{"compound": "SnPbGe2", "space_group": "P-4m2", "method": "SCAN", "calculated band gap [eV]": 0.0}
{"compound": "ordered AlAs0.5Sb0.5", "space_group": "R3m", "system": "+2.4% shear, axes [0001] and [1-100]", "method": "HSE06@PBE", "calculated band gap [eV]": 1.1}
{"compound": "MgScS2I", "space_group": "I-4m2", "method": "BLYP", "calculated band gap [eV]": 2.0}
{"compound": "In2AlBi3", "space_group": "P3m1", "system": "on the lattice of In2AlSb3", "method": "HSEsol", "calculated band gap [eV]": 0.0}